Computed values

Task: estimate the r²SCAN result for TaO(PO₄) (#19).
Answer: ρ_calc 4.83 g/cc, energy relative to competing phases -176 meV per atom and cohesive energy 6.43 eV/atom

Task: estimate the r²SCAN+rVV10 result for NaTa₄Ni₂₀Cu₄Te₄ (#139).
Answer: ρ_calc 9.67 g/cc, energy relative to competing phases 15 meV per atom, cohesive energy 5.07 eV/atom and DOS at EF 0.25 per eV per atom

Q: What does r²SCAN give for Ru₃Rh₂ZnSi₄ (#12)?
A: The ρ_calc is 9.07 g/cc, the energy relative to competing phases is 74 meV per atom, the cohesive energy is 5.59 eV/atom and the DOS at EF is 0.20 per eV per atom.

Task: estimate the r²SCAN result for NaGdCd₁₀O₈S₄ (#1).
Answer: ρ_calc 6.35 g/cc, energy relative to competing phases 136 meV per atom and cohesive energy 3.35 eV/atom

Q: What does r²SCAN give for GdPaSn₂V₈O₂₈ (#2)?
A: The ρ_calc is 3.54 g/cc, the energy relative to competing phases is 8 meV per atom and the cohesive energy is 5.96 eV/atom.

Q: What does r²SCAN give for MgNi₂Ge (#225)?
A: The ρ_calc is 7.15 g/cc, the energy relative to competing phases is 113 meV per atom, the cohesive energy is 3.96 eV/atom and the DOS at EF is 0.51 per eV per atom.

Task: estimate the r²SCAN result for Co₇Ge₂ (#11).
Answer: ρ_calc 9.16 g/cc, energy relative to competing phases 83 meV per atom, cohesive energy 4.50 eV/atom and DOS at EF 0.73 per eV per atom

Q: What does r²SCAN give for Ti₄Fe₅Sb₄ (#215)?
A: The ρ_calc is 7.37 g/cc, the energy relative to competing phases is 69 meV per atom, the cohesive energy is 4.30 eV/atom and the DOS at EF is 0.48 per eV per atom.

Task: estimate the r²SCAN result for TiIrP (F-43m).
Answer: ρ_calc 9.38 g/cc, energy relative to competing phases 68 meV per atom and cohesive energy 6.12 eV/atom

Task: estimate the r²SCAN+rVV10 result for CsRb₂K(TeO₃)₂ (#147).
Answer: ρ_calc 4.38 g/cc, energy relative to competing phases 23 meV per atom and cohesive energy 3.76 eV/atom

Q: What does r²SCAN give for NaY₅W₁₂O₃₂ (#10)?
A: The ρ_calc is 8.36 g/cc, the energy relative to competing phases is 87 meV per atom and the cohesive energy is 6.69 eV/atom.

Task: estimate the r²SCAN result for NiZn₃ (#221).
Answer: ρ_calc 8.42 g/cc, energy relative to competing phases 43 meV per atom, cohesive energy 2.43 eV/atom and DOS at EF 0.34 per eV per atom